Computed values

Compound; Symmetry; System; Method; Remark; Result
Sn3Ag12Au; Amm2, no. 38; substitutional Ga on the Sn site (site 1 of 2), on 1 of 6 sublattice sites; r²SCAN; -; "lattice constant a 4.792 Å; lattice constant b 11.90 Å; lattice constant c 10.21 Å; mean distance from the doped site to its 12 nearest neighbours 2.907 Å; change in volume per atom -1.282 %"
Ga2In4PAs5; Pmm2, no. 25; neutral In vacancy (site 1 of 4), supercell size: 24 atoms, reference: pure elements; LDA; doubtful: it includes the strain energy of another functional's geometry; defect formation energy 3.6 eV
SnMgK2Te4; I-42m, no. 121; -; DD-PBE0; -; calculated band gap 1.8 eV
Sr2HfSnO6; I4/m; Pb substituting for Sn, 1 in 4; PET-OMat-S (machine-learned potential); -; substitution energy 2.9 eV
TeSeF; P-1, no. 2; -; SevenNet-0+D3(BJ) (machine-learned potential); "doubtful: it relaxed to a cell whose proportions differ from the given one's by over 8%; without LO-TO splitting"; top optical phonon 289 cm-1
(10-10) LaLi3As2 surface; P-3m1, no. 164; 14.9 Å thick layer; PBEsol; -; ionization energy 3.9 eV
(10-11) Os2SrO6 surface; P-31m, no. 162; 10.2 Å thick layer; r²SCAN; -; surface energy 0.8 J/m2
SnAgNb4C2; P-6m2, no. 187; neutral Ag-on-Sn antisite defect, 32-site supercell; r²SCAN; -; "mean outward shift of the defect site's first shell of neighbours 0.001 Å; largest shift of a host atom 0.017 Å"
CuBiSF2; Cmcm; -; r2SCAN+D3(BJ)+SOC; doubtful: it includes the strain energy of another functional's geometry; energy of formation -1.4 eV/atom
AlIn5PSb5; P1, no. 1; substitutional Ga on the In site (site 2 of 5), on 1 of 20 sublattice sites; r²SCAN; -; substitution energy 0.3 eV
PtBa4P; C2/c, no. 15; -; r²SCAN; -; density of states within about 0.4 eV of the Fermi level 0.780 states/eV per atom
Ga4In2P3As3; P1, no. 1; neutral As-on-In antisite defect (next to 2 As and 2 P), supercell size: 24 atoms, reference: pure elements; LDA; doubtful: it includes the strain energy of another functional's geometry; defect formation energy 1.6 eV
AlCu2Sc3; P4/mmm, no. 123; neutral Al-on-Cu antisite defect, supercell size: 24 atoms, reference: pure elements; r2SCAN-L; doubtful: it includes the strain energy of another functional's geometry; defect formation energy -0.3 eV
Ga4Se3S; Pmn21, no. 31; neutral Ga vacancy (site 4 of 4), 32-site supercell; DD-PBE0; -; calculated gap between filled and empty levels 0.000 eV
Au10CaBa; Pmmm, no. 47; neutral Ca-on-Au antisite defect (site 4 of 5), 24-site supercell; PBEsol; -; density of states within about 0.4 eV of the Fermi level 0.407 states/eV per atom
Mn3Fe; P63/mmc; (0001) surface, 11.7 Å film; LDA; doubtful: it includes the strain energy of another functional's geometry; surface energy 3.5 J/m2
(100) Zr3CP surface; Cmcm, no. 63; 5.2 Å thick layer; vdW-DF3-opt2; -; density of states within about 0.2 eV of the Fermi level 0.821 states/eV per atom
Pt3Ru5; Cmm2, no. 35; neutral Pt-on-Ru antisite defect (next to 6 Pt and 6 Ru), 32-atom cell, Ru-rich growth conditions; PBEsol; -; defect formation energy 0.2 eV
(10-10) C14 Fe2Hf surface; P63/mmc, no. 194; 12.6 Å thick layer; PBEsol; -; "density of states within about 0.2 eV of the Fermi level 1.050 states/eV per atom; spin polarisation near the Fermi level -9.81 %; largest spin moment on one atom 2.085 μB"
MgPd5Ag4; P4/mmm; -; PBEsol; without LO-TO splitting; top optical phonon 279 cm-1
Zn3CuSc3Si2; P-62m, no. 189; -; PBEsol; -; volume 16 Å³/atom
PdNi3PtLa; Imma, no. 74; -; r²SCAN; -; mean distance from Ni to its 8 nearest neighbours 2.593 Å
Ga4AuIr3Sr2; C222, no. 21; substitutional Al on the Ga site (site 1 of 3), on 1 of 12 sublattice sites; HSE06; -; density of states within about 0.4 eV of the Fermi level 0.379 states/eV per atom
(11-20) MoW2Ta3 surface; P3m1, no. 156; 4.6 Å thick layer; rev-vdW-DF2; -; work function 4.9 eV